Calculated properties

compound  space group  case  method  remark  result
Ga4InSb2As3  R3m  -  PET-OMat-S (machine-learned potential)  -  B0 48 GPa
TaSrNO2  Ima2  -  HSE06  -  heat of formation -2.52 eV per atom
Zn3Cd2S2Se3  R3m  -2% equibiaxial strain in (11-20)  Stillinger-Weber (force field)  without LO-TO splitting  top zone-centre optical mode 438 cm-1
Y3SiC  Pm-3m  -  MACE-MPA-0 (machine-learned potential)  -  cell volume per atom 22.1 Å3/atom